Simulation summary

Compound; Space group; Theory; Result
Fe4Ni5Pt2; C2/m, monoclinic; DFT (r2SCAN); "total DOS at the Fermi energy calculated with SOC 0.73 per eV per atom; cohesive energy with SOC 4.79 eV/atom"
ScHf3Ni12; P4/mmm, tetragonal; DFT (r2SCAN); "perceptual lightness L* 83; CIELAB a* -1; b* coordinate in CIELAB colour space 4; CIELAB chroma C* 4"
Na2MnP2O7; P-1, triclinic; r²SCAN+U; "average Bader volume of Na 8.7 Å³; average Bader volume of Mn 10.2 Å³; average Bader volume of P 2.8 Å³; average Bader volume of O 15.9 Å³"
Sr2Pd4Sn3Sb; P-4m2; DFT (r2SCAN); formation energy -0.76 eV/atom
Sr2La2MgMnO8; Pmm2, orthorhombic; r²SCAN+U; "m*_DOS (electrons) 12 mₑ; NC (300 K) 1.1e+21 cm⁻³; energy separation to the next conduction band of the same spin 0.28 eV; hole mass 4.1 mₑ; hole DOS effective mass 6.0 mₑ; effective valence band density of states (300 K) 3.7e+20 cm⁻³"
FrKH4; P1, triclinic; DFT (r2SCAN); "hull distance 47 meV per atom; D_calc 3.25 g/cm³; energy of formation including the spin-orbit interaction -0.114 eV/atom"
C20H32O6; C2, monoclinic; r²SCAN+rVV10 shifted to the HSE06 gap; "long-wavelength index of refraction 1.60; high-frequency dielectric constant 2.55; index of refraction n for 589 nm light 1.61; static electronic birefringence 0.117; birefringence at 589 nm 0.131; Abbe number 49"
MnAsS4; C2/m, monoclinic; r²SCAN+rVV10; "site-resolved magnetic moment (Mn) 2.70 Bohr magnetons; site-resolved magnetic moment (As) -0.04 Bohr magnetons"
La4GaTe2Se; P2/m; r²SCAN+rVV10; "elastic constant C11 97.9 GPa; elastic constant C12 33.4 GPa; elastic constant C13 44.2 GPa; elastic constant C22 90.9 GPa; elastic constant C23 49.5 GPa; elastic constant C33 86.2 GPa"
VCrRh; P4/nmm; DFT (r2SCAN); "electric field gradient Vzz at V 0.86 ×10²¹ V/m²; vanadium electric field gradient (EFG) asymmetry parameter 0.00; modulus of the vanadium nuclear quadrupole coupling e²Qq/h 1.08 MHz; highest V NQR frequency 0.231 MHz; electric field gradient Vzz at Cr 0.83 ×10²¹ V/m²; chromium electric field gradient (EFG) asymmetry parameter 0.00"
Y2Rh4SnGe3; P-4m2, tetragonal; DFT (r2SCAN); "imaginary dielectric function ε2 (interband only) at 3 eV 9.8; imaginary dielectric function ε2 (interband only) at 5 eV 7.1"
Ag2Ru2O7; C2/m, monoclinic; DFT (r2SCAN); "Néel transition temperature 103 K; MFA critical temperature Tc 460 K; θCW -436 K; spin wave (SW) bandwidth WSW 168 meV; max. magnon speed 67 km/s; slowest magnon speed 15 km/s"